Simulation summary

1. sapphire (aluminium oxide), copper-on-aluminum substitution, charge -1, spin 1/2, about C1 symmetry, nucleus: Cu with 6 O at 1.92 to 2.16 Å, part of the defect and with the most spin: r2SCAN on HSE06 geometries net spin on the atom (in its Voronoi cell) 0.712 electrons
2. silicon-I, germanium–nitrogen complex (Ge$_\text{Si}$–N$_\text{Si}$), charge 0, spin 1/2, about C3v symmetry, nucleus: Si with 4 Si at 2.34 to 2.36 Å, 3.84 Å from the atom with the most spin, mean of 6 alike: PBEsol on HSE06 geometries (remark: sensitive to the k-mesh) net spin on the atom (in its Voronoi cell) 0.004 electrons
3. zinc-blende SiGe in F-43m, interstitial Cu, an ordered alloy, charge 0, spin 1/2, about Td symmetry, nucleus: Ge with 4 Si at 2.40 to 2.43 Å and 1 Cu at 2.80 Å, 2.8 Å from the atom with the most spin, mean of 6 alike: r2SCAN on HSE06 geometries (remark: probably depends on the cell's size) net spin on the atom (in its Voronoi cell) 0.008 electrons
4. 4H-SiC in P63mc, vacancy of Si next to interstitial H, 4H polytype, charge -1, spin 1, on the hexagonal site of Si, about C3v symmetry, nucleus: C with 1 H at 1.10 Å and 3 Si at 1.86 Å, 3.31 Å from the atom with the most spin: r2SCAN on HSE06 geometries net spin on the atom (in its Voronoi cell) 0.007 electrons
5. zircon (ZrSiO$_{4}$), zirconium vacancy defect, charge +1, spin 1/2, about C1 symmetry, nucleus: O with 1 Si at 1.63 Å and 2 Zr at 2.11 to 2.32 Å, 2.77 Å from the atom with the most spin: r2SCAN on HSE06 geometries (remark: the state is in doubt) net spin on the atom (in its Voronoi cell) 0.036 electrons
6. low quartz (silicon dioxide), magnesium–fluorine complex (Mg$_\text{Si}$–F$_\text{i}$), charge -2, spin 1/2, about C1 symmetry, nucleus: Si with 4 O at 1.64 to 1.69 Å and 1 F at 1.77 Å, 1.67 Å from the atom with the most spin: DD-PBE0 on HSE06 geometries net spin on the atom (in its Voronoi cell) -0.015 electrons
7. β-silicon nitride, nitrogen-on-silicon antisite defect, charge 0, spin 1/2, about C1 symmetry, nucleus: Si with 4 N at 1.71 to 1.85 Å, 2.99 Å from the atom with the most spin: DFT-HSE06 net spin on the atom (in its Voronoi cell) 0.010 electrons, net s spin on the atom (in its PAW sphere) 0.001 electrons, net p spin on the atom (in its PAW sphere) 0.004 electrons, net d spin on the atom (in its PAW sphere) 0.001 electrons
8. monoclinic hafnium dioxide, lanthanum-on-hafnium substitution, charge +1, spin 1, about C1 symmetry, nucleus: Hf with 7 O at 2.02 to 2.45 Å, 2.05 Å from the atom with the most spin: PBEsol on HSE06 geometries (remark: a lower, rearranged state exists) net spin on the atom (in its Voronoi cell) -0.009 electrons
9. wurtzite gallium(III) nitride in #186, nickel in an interstitial position, charge +2, spin 1, about C3v symmetry, nucleus: Ni with 6 N at 2.08 to 2.33 Å and 6 Ga at 2.29 to 2.63 Å, part of the defect and with the most spin: PBEsol on HSE06 geometries net spin on the atom (in its Voronoi cell) 1.250 electrons
10. rutile stannic oxide in #136, oxygen vacancy defect, charge +1, spin 1/2, about C2v symmetry, nucleus: Sn with 6 O at 2.05 to 2.12 Å, 3.71 Å from the atom with the most spin: DFT-HSE06 net spin on the atom (in its Voronoi cell) 0.013 electrons, net s spin on the atom (in its PAW sphere) 0.012 electrons, net p spin on the atom (in its PAW sphere) 0.005 electrons, net d spin on the atom (in its PAW sphere) 0.004 electrons, net f spin on the atom (in its PAW sphere) 0.001 electrons
11. orthorhombic disilicon dinitride oxide in #36, phosphorus–hydrogen complex (P$_\text{Si}$–H$_\text{i}$), charge +1, spin 1/2, about C1 symmetry, nucleus: P with 1 O at 1.55 Å and 3 N at 1.64 Å, part of the defect, 3.09 Å from the atom with the most spin: DD-PBE0 on HSE06 geometries (remark: this charge is never the stable one) net spin on the atom (in its Voronoi cell) 0.000 electrons